| Crystal | System | Method | Remark | Result |
|---|---|---|---|---|
| elementary step SiClOCH3* + * → SiOCH3* + Cl* on TaSi2(10-12) with Si termination | - | optB88-vdW//rev-vdW-DF2 | not checked against measurements | energy change of the surface reaction, each species adsorbed on its own -0.37 eV |
| loss of one H atom from adsorbed CH3CH(CH3)CH3 to the Ru(10-11) surface, leaving CH3C(CH3)CH3* and H* | - | optB88-vdW//rev-vdW-DF2 | not checked against measurements | energy change of the surface reaction, each species adsorbed on its own 0.03 eV |
| amorphous HfO2 with 6.7 OH/nm² | reaction O-H* + Hf(NMe2)4 → O-Hf(NMe2)3* + HNMe2 (Hf(NMe2)4 = tetrakis(dimethylamido)hafnium) at a full inhibitor layer of methoxytrimethylsilane (bound by SiMe3(OMe) + H* → SiC3H9* + CH4O; 2.5 per nm²), less one molecule per cell,, supercell area of 1.19 nm² | r2SCAN+rVV10 | not checked against measurements; one patch of a glass that a learned potential made | adsorbed-product state energy with respect to the isolated reactants -1.72 eV; E(separated products) − E(separated reactants) -1.46 eV |
| loss of one H atom from adsorbed CH3C to the Ir(111) surface, leaving CH2C* and H* | - | RPBE//rev-vdW-DF2 | not checked against measurements | energy change of the surface reaction, each species adsorbed on its own 0.36 eV |
| amorphous SiO2 with 4.1 OH per nm² | reaction Mo(cht)(CO)3 → Mo(cht)(CO)2* + CO (Mo(cht)(CO)3 = tricarbonyl(cycloheptatriene)molybdenum) at a full inhibitor layer of bis(dimethylamino)dimethylsilane (bound by SiMe2(NMe2)2 + H* → SiC4H12N* + C2H7N; 2.1 per nm²), less one molecule per cell,, 1.45 nm² cell | optB88-vdW//r2SCAN+rVV10 | not checked against measurements; one patch of a glass that a learned potential made; the reference layer relaxed to a lower form; the slab has a lower form | adsorbed-product state energy with respect to the isolated reactants 0.61 eV |
| reaction MoHCp(CO)* → MoH(Cp)* + CO* on Mo(110) | - | RPBE//rev-vdW-DF2 | this method puts whole depositions too far uphill | energy change of the surface reaction, each species adsorbed on its own 1.02 eV |
| Si(001)-(2×1) with no spectator adsorbates around the reaction site | reaction GaCl2* → GaCl* + Cl* (decomposition of an adsorbed fragment; the group's Cl moves to a surface Si atom that is three or more bonds from its site, and its Ga atom bonds to a surface Si atom that is two bonds from its site) at the two atoms of one dimer (Si-GaCl2 and Si-Cl), surface supercell of 2.36 nm² | HSE06-D3(BJ)//r2SCAN+rVV10 | not checked against measurements; a state with two lone dangling bonds may have a lower, spin-polarized form; the reference surface isn't in its lowest form | reaction energy (ΔE_rxn) -0.70 eV |
| the reaction RhH(PF3)3* → Rh(PF3)3* + H* on Si-terminated MnP-type RhSi(011) (axes b < a < c) | - | optB88-vdW//rev-vdW-DF2 | this method puts whole depositions too far uphill | energy change of the surface reaction, each species adsorbed on its own -0.39 eV |
| SiH(CH3)3* dissociation into SiH(CH3)2* and CH3* on Co(0001) | - | RPBE//rev-vdW-DF2 | not checked against measurements | energy change of the surface reaction, each species adsorbed on its own -0.32 eV |
| the reaction Co(CO)2* → Co(CO)* + CO* on Co/Si-terminated CoSi(100) | - | optB88-vdW//rev-vdW-DF2 | this method puts whole depositions too far uphill | energy change of the surface reaction, each species adsorbed on its own 0.11 eV |
| amorphous WO3 with 4.1 OH per nm² (a model of tungsten's native oxide) | reaction Hf(NMe2)4 → HfC8H24N4(H2)* (in which the surface's O-H bond parts, with what it took from the surface in brackets; Hf(NMe2)4 = tetrakis(dimethylamido)hafnium), 1.46 nm² cell | optB88-vdW//r2SCAN+rVV10 | not checked against measurements; one patch of a glass that a learned potential made | adsorbed-product state energy with respect to the isolated reactants -3.56 eV |
| reaction SiI3CH2CHCH2* → CH2CHCH2* + SiI3* on Ni-terminated δ-Ni2Si(100) (axes b < a < c) | - | optB88-vdW//rev-vdW-DF2 | not checked against measurements | energy change of the surface reaction, each species adsorbed on its own -1.09 eV |